Calculations on Pb$_3$ZrO$_6$ (space group R3) with DFT-r2SCAN yield a volume per atom of 15 Å^3/atom.